First-principles data

Crystal & Space group & System & Method & Average nearest-neighbor outward relaxation at the defect site [Å] & Greatest distance moved by any host atom [Å] \\
\hline
rhombohedral NbTa2TiC4 & R3m, #160 & neutral C vacancy (VC) (next to 6 Ta), supercell size: 32 atoms & PBE & 0.034 & 0.047 \\
monoclinic ordered AlSb0.25P0.25As0.5 & Pm, #6 & neutral As vacancy (VAs) (site 2 of 2), supercell size: 32 atoms & PBEsol & -0.290 & 0.426 \\